KMnSbI6 (space group P312), (11-20)-oriented surface, 7.6 Å film; DFT-HSE06; mean NN distance: 2.822 Å; vertical distance between the film's topmost and bottommost nuclei: 6.866 Å; smallest interatomic separation: 2.638 Å
Ca3PdCu (space group P21/m), (010) surface, 8.3 Å film; DFT-r2SCAN; mean NN distance: 2.796 Å; vertical distance between the film's topmost and bottommost nuclei: 7.097 Å; smallest interatomic separation: 2.314 Å
NiCo2Se4 (space group C2/m), (010) surface, 3.5 Å film; DFT-PBEsol; mean NN distance: 2.236 Å; vertical distance between the film's topmost and bottommost nuclei: 2.448 Å; smallest interatomic separation: 2.218 Å
Ca2Mn2P2N (space group C2/m), (010) surface, 7.4 Å film; DFT-PBEsol; mean NN distance: 2.082 Å; vertical distance between the film's topmost and bottommost nuclei: 5.655 Å; smallest interatomic separation: 1.728 Å